1. MoTaS3Se (P3m1), uniaxial strain ε = +1% along [1-100]: rev-vdW-DF2 volume 19.4 Å³/atom
2. Ga2Ru (Fddd): DFT-PBEsol volume 13.9 Å³/atom
3. Y2Ba3O5F2 (I4/mmm), at the lattice parameters of Ba3In2O5F2: LAK computed smallest direct gap 3.701 eV
4. BiCuO2 (P4mm): PBE+D3 density of states at the Fermi level 0.184 states/eV per atom, mean Fermi velocity 5.312 10⁵ m/s
5. CuRb3O2 (P2_1/c), sheared by +4.5% between the [100] and [010] axes: DFT-PBEsol mean electron mass 0.72 m_e
6. GaCN2 (P63/mmc): PET-OMAD-S (machine-learned potential) bulk modulus 73 GPa
7. MgZnO2 (Pmn21), -2% uniaxial strain along [010]: rigid-ion Morse (force field) lowest optical phonon at the zone centre (negative if imaginary) 117.5 cm⁻¹
8. Cd4SSe3 (P2/m), under 6 GPa pressure: rev-vdW-DF2 density 7.151 g/cm³, mean distance to the nearest neighbour 2.715 Å, mean distance from the Cd site to its 5 nearest neighbours 2.744 Å
9. Ti3Se4 (C2/m): vdW-DF-cx density of states within about 0.2 eV of the Fermi level 0.919 states/eV per atom, spin polarisation near the Fermi level 33.79 %, largest spin moment on one atom 0.743 μB
10. LaYO3 (R3c): DFT-PBEsol (remark: doubtful) energy of formation -3.53 eV/atom
11. MgSiO3 (C2/m): DFT-PBE lowest optical phonon at the zone centre (negative if imaginary) 141.9 cm⁻¹
12. InScYN3 (I4mm): MACE-MPA-0 (machine-learned potential) shear modulus (Hill average) 93.72 GPa, Young's modulus (Hill average) 231.3 GPa, elastic constant C11 330.6 GPa, elastic constant C12 68.33 GPa, elastic constant C13 101.4 GPa, elastic constant C33 160.9 GPa
13. Ta2Ni (Fm-3m), uniaxial strain ε = -0.8% along [001]: PET-OMAD-S (machine-learned potential) energy relative to the unstrained cell 0.233 meV/atom, uniaxial stress, positive in tension -0.528 GPa
14. HfSi5N8 (I-4): HSE06@PBE computed band gap 4.79 eV
15. GeSi2 (P3m1), uniaxial strain ε = -1% along [0001]: DFT-PBEsol lattice constant a 3.910 Å, lattice constant c 9.453 Å, density 3.418 g/cm³, mean distance to the nearest neighbour 2.371 Å, shortest distance from Ge to its first shell of neighbours 2.389 Å, longest distance from Ge to its first shell of neighbours 2.397 Å
16. Ti2CN (Pmm2), +1.6% uniaxial strain along [010]: DFT-PBEsol volume 10.1 Å³/atom
17. Ni4In3Al3 (P2/m), -1.2% uniaxial strain along [100]: DFT-PBE (remark: doubtful) energy relative to the unstrained cell 1.460 meV/atom
18. SnGe4Si (P2_1): DFT-r2SCAN lattice constant a 7.041 Å, lattice constant b 6.711 Å, lattice constant c 7.043 Å, density 5.038 g/cm³, mean distance to the nearest neighbour 2.447 Å, β of the conventional cell 120.0 °
19. SrPbTiSnO6 (P4mm): DFT-PBE (remark: doubtful) hole mass (harmonic mean over directions) 1.408 m_e
20. thortveitite-type Mg2As2O7, uniaxial strain ε = -2% along [100]: DFT-PBE mean electron mass 0.40 m_e
21. MgO, freestanding sheet: PET-OMAD-S (machine-learned potential) highest zone-centre vibration of the computed cell 641.3 cm⁻¹
22. SnAg2Au3 (C2/m), under biaxial strain of +2.4% in the (001) plane, other dimensions fixed: DFT (LDA) (remark: doubtful) energy relative to the unstrained cell 19.84 meV/atom
23. ZnMg4O5 (I4/mmm): rigid-ion Morse (force field) shear modulus (Hill average) 103.0 GPa, Young's modulus (Hill average) 257.5 GPa, elastic constant C11 311.7 GPa, elastic constant C12 94.79 GPa, elastic constant C13 108.5 GPa, elastic constant C33 300.7 GPa
24. Bi4Zn5Mg (P-42m): DFT-PBE (remark: doubtful) density of states within about 0.2 eV of the Fermi level 0.273 states/eV per atom